Simulation summary

full matrix elements in PBEsol, on HSE06's bands gives CaAl2P2 in P63/mmc a μe from full e–ph matrix elements of 150 cm² V⁻¹ s⁻¹ and a full-matrix-element hole mobility of 370 cm² V⁻¹ s⁻¹.